First-principles data

ScGe2 (space group Cmcm), (001) surface, 5.7 Å film by HSE06 (remark: doubtful: it includes the strain energy of another functional's geometry) -> surface formation energy 1.32 J m⁻²
ordered ScTe0.5S0.5(11-20) surface (space group P6_3/mmc), slab thickness = 7.6 Å by PBEsol -> work function φ 3.44 eV
Rh2Pt4In3Sn5 (space group Pm) by HSE06 -> ΔHf -0.58 eV per atom
Zr2TiTe6, sheet by r²SCAN -> cell parameter a 3.949 Å, cell length b 20.51 Å, height difference Δz between the highest and lowest atoms 3.589 Å